Calculated properties

r²SCAN on HSE06 geometries predicts that Ti_i in wurtzite GaN (defect charge +2, total spin 1, approximate point group C3v) has a net spin on all the Ga atoms of 0.20 electrons, a net spin on all the N atoms of 0.40 electrons and a net spin on all the Ti atoms of 1.40 electrons. HSE06 (partly with r²SCAN force constants) + T-matrix and Boltzmann transport predicts that Cl_As in zincblende GaAs (net charge +2 per defect, number density 1 x 10^20/cm^3, scattering by free charge carriers excluded) (remark: the same calculation in r2SCAN missed its lab check on dopants that give free carriers; rough, as a distortion around the defect is nearly unstable) has a lattice thermal conductivity at 300 K (with only the defect's mass change) of 42.3 W/(m K).